According to r²SCAN, Co solute in Rh at 500 K has a free energy of segregation to grain boundaries of -0.220 eV, a segregation energy at the deepest site of -0.315 eV and a volume added per dissolved atom of -1.921 Å³.